According to r²SCAN+SOC, neutral V_{W} (site 6 of 6) in ZrTaW14 in Cmmm, no. 65 (32-atom cell, from the pure elements) (remark: doubtful: it includes the strain energy of another functional's geometry) has a formation energy of 3.70 eV.

At the PET-MAD-S 1.6 (machine-learned potential) level, neutral V_{Pt} (site 2 of 4) in Ti2Pt9Zn in P4/mmm, no. 123 (24-atom cell, from the pure elements) shows a formation energy of 1.92 eV.

At the PET-OMAD-S (machine-learned potential) level, a neutral Ta vacancy (next to 4 Ru and 4 Ta) in Ta3Ru in Fm-3m (32-atom cell, Ru-rich) shows a formation energy of 3.49 eV.

According to r2SCAN, neutral V_{N} (next to 3 Al and 1 Sc) in Sc2GaAl5N8 in Cm, no. 8 (32-atom cell, from the pure elements) has a formation energy of 5.42 eV.

At the r²SCAN+rVV10 level, neutral V_{Ga} (next to 5 Ga) in SrCuGa6 in P4/mmm, no. 123 (32-atom cell, from the pure elements) shows a formation energy of 1.17 eV.

At the PET-MAD-S 1.6 (machine-learned potential) level, neutral Sn_{La} in LaSnSe in P4/nmm, no. 129 (24-atom cell, from the pure elements) shows a formation energy of 4.62 eV.

At the PBEsol level, neutral V_{Y} in YSc2S3 in P-3m1, no. 164 (24-atom cell, from the pure elements) (remark: doubtful) shows a formation energy of 1.43 eV.

According to r²SCAN+SOC, a neutral S vacancy (site 2 of 4) in Bi5S7 in C2/m (36-atom cell, S-rich) (remark: doubtful: it includes the strain energy of another functional's geometry) has a formation energy of 0.94 eV.

At the MACE-MPA-0 (machine-learned potential) level, a neutral As vacancy (site 2 of 5) in In4Al2PAs5 in P3m1 (36-atom cell, from the pure elements) shows a formation energy of 2.97 eV.

At the HSE06 level, neutral V_{O} (site 1 of 3) in SrGa2O4 (strontium gallate) in Ama2, no. 40 (42-atom cell, from the pure elements) shows a formation energy of 4.09 eV.

At the r2SCAN level, neutral Ru_{Pd} in ZrRuPdGa in I-4m2, no. 119 (32-atom cell, from the pure elements) shows a formation energy of 0.18 eV.

At the HSE06 level, neutral V_{Y} (site 1 of 2) in Y3Pd12Ag in P4/mmm, no. 123 (32-atom cell, from the pure elements) (remark: doubtful: it includes the strain energy of another functional's geometry) shows a formation energy of 5.78 eV.

According to PET-OMAD-S (machine-learned potential), neutral V_{Sr} in Sr3BiO6 in R-3, no. 148 (40-atom cell, from the pure elements) has a formation energy of 9.58 eV.

At the AM05 level, a neutral Ru vacancy (next to 4 Al and 4 Ti) in Ti2TaRu6Al3 in P-3m1 (36-atom cell, from the pure elements) (remark: doubtful: it includes the strain energy of another functional's geometry) shows a formation energy of 2.71 eV.

At the PBEsol level, a neutral Mg vacancy (site 3 of 3) in CaMg5Sc4 in P4/mmm (40-atom cell, from the pure elements) shows a formation energy of 1.81 eV.

According to TM, neutral Al_{P} in lacroixite (NaAlPO4F) (48-atom cell, from the pure elements) (remark: doubtful: it includes the strain energy of another functional's geometry) has a formation energy of 4.48 eV.

According to SevenNet-l3i5 (machine-learned potential), neutral Pt_{i} in Zr6PtGe2 in P31m, no. 157 (27-atom cell, from the pure elements) has a formation energy of -0.46 eV.

According to SevenNet-0 (machine-learned potential), a neutral Ir vacancy (next to 12 Ir) in Ir3Ni in P-6m2 (36-atom cell, Ir-rich) has a formation energy of 1.46 eV.

According to MACE-MPA-0 (machine-learned potential), neutral Va_{Mo} (next to 3 S and 3 Se) in MoVS3Se in P3m1, no. 156 (36-atom cell, from the pure elements) (remark: doubtful: it includes the strain energy of another functional's geometry) has a formation energy of 4.31 eV.

At the PET-OMat-S (machine-learned potential) level, neutral Va_{V} in V6CrGe in Pm-3, no. 200 (32-atom cell, from the pure elements) shows a formation energy of 2.80 eV.

At the rev-vdW-DF2 level, neutral V_{Ta} (site 1 of 2) in Zr3Ta2AlC2 in P3m1, no. 156 (32-atom cell, from the pure elements) (remark: doubtful: it includes the strain energy of another functional's geometry) shows a formation energy of 3.53 eV.

According to SOGGA, neutral Ir_{Ta} in TaWIr6 in P4/mmm, no. 123 (32-atom cell, from the pure elements) (remark: doubtful: it includes the strain energy of another functional's geometry) has a formation energy of 3.25 eV.

According to r²SCAN+D4, a neutral Cs vacancy in CsRbLa2O4 in P-6m2 (32-atom cell, from the pure elements) has a formation energy of 3.26 eV.

At the LDA level, neutral V_{O} (next to 1 Ru) in Sr4RuFeO8 in Cmmm, no. 65 (28-atom cell, from the pure elements) (remark: doubtful: it includes the strain energy of another functional's geometry) shows a formation energy of 4.96 eV.

According to r²SCAN+SOC, neutral V_{C} (next to 6 W) in Ta3W3C2N4 in P3m1, no. 156 (48-atom cell, from the pure elements) (remark: doubtful: it includes the strain energy of another functional's geometry) has a formation energy of 2.16 eV.

According to r²SCAN+rVV10, a neutral Pd vacancy (4-fold site) in AgPd2AuO4 in P2/m (24-atom cell, from the pure elements) has a formation energy of 2.75 eV.

According to PBEsol, neutral Li_{Sb} in K2LiSb in Cmcm, no. 63 (32-atom cell, from the pure elements) (remark: doubtful) has a formation energy of 3.05 eV.

According to r²SCAN+D3(BJ), neutral Li_{i} in LaGaOSe2 in Pca2_1, no. 29 (40-atom cell, from the pure elements) has a formation energy of -0.31 eV.

According to PBEsol, neutral Ni_{i} in Ir3PtNi4Si8 in Pm, no. 6 (32-atom cell, from the pure elements) has a formation energy of 0.28 eV.

According to r2SCAN, neutral Sc_{Zr} in ScZrSnC in P-6m2, no. 187 (32-atom cell, from the pure elements) has a formation energy of 0.18 eV.

At the optPBE-vdW level, a neutral Sn vacancy in Mg3Ir2RhSn3 in P-62m (27-atom cell, from the pure elements) (remark: doubtful) shows a formation energy of 1.89 eV.

At the PET-OMat-S+D3(BJ) (machine-learned potential) level, neutral V_{Al} in AlBrI2 in Cm, no. 8 (36-atom cell, from the pure elements) shows a formation energy of 3.59 eV.